Calculated properties

Formula & Space group & Case & Method & Remark & Result \\
\hline
(201)-oriented Nb$_4$O$_5$ surface & No. 137 & - & r2SCAN & on (201), next to Nb & dissociation barrier of adsorbed NH$_3$ (r2SCAN) 0.72 eV; final-state energy for NH$_3$ dissociation onto adjacent sites (r2SCAN) -1.67 eV; r2SCAN TS energy for NH$_3$ dissociation relative to the gas-phase molecule and clean surface -0.538 eV \\
(001)-oriented AlZn$_3$Ba$_4$ surface & No. 25 & - & r2SCAN & on the first side of (001), N next to Ba, H to Ba and Zn & dissociation barrier of adsorbed NH$_3$ (r2SCAN) 0.80 eV; E$_a$(NH$_3$(g) dissociative adsorption, r2SCAN) 0.25 eV; final-state energy for NH$_3$ dissociation onto adjacent sites (r2SCAN) -1.68 eV; r2SCAN TS energy for NH$_3$ dissociation relative to the gas-phase molecule and clean surface 0.255 eV \\
(100)-oriented antiperovskite InNi$_3$N surface & - & - & r2SCAN & on the Ni2N side of (100), N next to Ni, H to N & dissociation barrier of adsorbed NH$_3$ (r2SCAN) 1.21 eV; E$_a$(NH$_3$(g) dissociative adsorption, r2SCAN) 0.74 eV; final-state energy for NH$_3$ dissociation onto adjacent sites (r2SCAN) 0.69 eV; r2SCAN TS energy for NH$_3$ dissociation relative to the gas-phase molecule and clean surface 0.745 eV \\
Zr2Co2Ga & Immm & (112) surface & r2SCAN & on (112), N next to Zr, H to Co and Zr & dissociation barrier of adsorbed NH$_3$ (r2SCAN) 0.79 eV; r2SCAN TS energy for NH$_3$ dissociation relative to the gas-phase molecule and clean surface -0.4 eV; final-state energy for NH$_3$ dissociation onto adjacent sites (r2SCAN) -2.12 eV \\
ZrZn & Pm-3m & (110) surface & r2SCAN & on (110), next to Zr & dissociation barrier of adsorbed NH$_3$ (r2SCAN) 0.76 eV; r2SCAN TS energy for NH$_3$ dissociation relative to the gas-phase molecule and clean surface -0.377 eV \\
tetragonal UFeGa5 & P4/mmm & (001) surface & r2SCAN & on (001), next to Fe & dissociation barrier of adsorbed NH$_3$ (r2SCAN) 1.29 eV; E$_a$(NH$_3$(g) dissociative adsorption, r2SCAN) 0.43 eV; r2SCAN TS energy for NH$_3$ dissociation relative to the gas-phase molecule and clean surface 0.432 eV \\
EuMg2Ag & Cmcm & (010) surface & r2SCAN & on (010), N next to Eu, H to Eu and Mg & dissociation barrier of adsorbed NH$_3$ (r2SCAN) 0.96 eV; E$_a$(NH$_3$(g) dissociative adsorption, r2SCAN) 0.21 eV; r2SCAN TS energy for NH$_3$ dissociation relative to the gas-phase molecule and clean surface 0.208 eV \\
(31$\bar{1}$)-oriented Ga$_3$ZnZr$_2$ surface & No. 8 & - & r2SCAN & on the Ga side of (31−1), N next to Zr, H to Ga and Zr & dissociation barrier of adsorbed NH$_3$ (r2SCAN) 1.05 eV; final-state energy for NH$_3$ dissociation onto adjacent sites (r2SCAN) -1.51 eV; r2SCAN TS energy for NH$_3$ dissociation relative to the gas-phase molecule and clean surface -0.156 eV \\
(110)-oriented SnCoNb surface & No. 216 & - & r2SCAN & on (110), N next to Co and Nb, H to Co & dissociation barrier of adsorbed NH$_3$ (r2SCAN) 0.45 eV; r2SCAN TS energy for NH$_3$ dissociation relative to the gas-phase molecule and clean surface -0.92 eV \\
Mn2FeSn & Imm2 & (112) surface & r2SCAN & on the second side of (112), N next to Mn, H to Fe and Mn & dissociation barrier of adsorbed NH$_3$ (r2SCAN) 0.92 eV; E$_a$(NH$_3$(g) dissociative adsorption, r2SCAN) 0.29 eV; final-state energy for NH$_3$ dissociation onto adjacent sites (r2SCAN) -1.12 eV; r2SCAN TS energy for NH$_3$ dissociation relative to the gas-phase molecule and clean surface 0.287 eV \\
(011)-oriented orthorhombic cobalt monophosphide surface & - & - & r2SCAN & on (011), nearest to P & dissociation barrier of adsorbed NH$_3$ (r2SCAN) 1.58 eV; E$_a$(NH$_3$(g) dissociative adsorption, r2SCAN) 0.98 eV; final-state energy for NH$_3$ dissociation onto adjacent sites (r2SCAN) -0.29 eV; r2SCAN TS energy for NH$_3$ dissociation relative to the gas-phase molecule and clean surface 0.984 eV \\
(001)-oriented FeLaSi surface & No. 129 & - & r2SCAN & on (001), N next to La, H to La and Si & dissociation barrier of adsorbed NH$_3$ (r2SCAN) 0.83 eV; E$_a$(NH$_3$(g) dissociative adsorption, r2SCAN) 0.25 eV; final-state energy for NH$_3$ dissociation onto adjacent sites (r2SCAN) -1.07 eV; r2SCAN TS energy for NH$_3$ dissociation relative to the gas-phase molecule and clean surface 0.249 eV \\
Y3P2Te & P-3m1 & (10-12) surface & r2SCAN & on (10−12), N next to Y, H to P and Y & dissociation barrier of adsorbed NH$_3$ (r2SCAN) 1.32 eV; E$_a$(NH$_3$(g) dissociative adsorption, r2SCAN) 0.26 eV; final-state energy for NH$_3$ dissociation onto adjacent sites (r2SCAN) 0.04 eV; r2SCAN TS energy for NH$_3$ dissociation relative to the gas-phase molecule and clean surface 0.257 eV \\
(010)-oriented In$_5$ZnZr$_6$ surface & No. 65 & - & r2SCAN & on (010), next to Zr & dissociation barrier of adsorbed NH$_3$ (r2SCAN) 1.24 eV; E$_a$(NH$_3$(g) dissociative adsorption, r2SCAN) 0.03 eV; final-state energy for NH$_3$ dissociation onto adjacent sites (r2SCAN) -1.32 eV; r2SCAN TS energy for NH$_3$ dissociation relative to the gas-phase molecule and clean surface 0.026 eV \\
(100)-oriented Al$_6$Co$_5$Mn surface & No. 65 & - & r2SCAN & on (100), N next to Co and Mn, H to Co & dissociation barrier of adsorbed NH$_3$ (r2SCAN) 1.22 eV; E$_a$(NH$_3$(g) dissociative adsorption, r2SCAN) 0.32 eV; r2SCAN TS energy for NH$_3$ dissociation relative to the gas-phase molecule and clean surface 0.32 eV \\
(010)-oriented Ba$_2$KO surface & No. 67 & - & r2SCAN & on the Ba side of (010), next to Ba & dissociation barrier of adsorbed NH$_3$ (r2SCAN) 1.00 eV; E$_a$(NH$_3$(g) dissociative adsorption, r2SCAN) 0.48 eV; final-state energy for NH$_3$ dissociation onto adjacent sites (r2SCAN) -1.57 eV; r2SCAN TS energy for NH$_3$ dissociation relative to the gas-phase molecule and clean surface 0.483 eV \\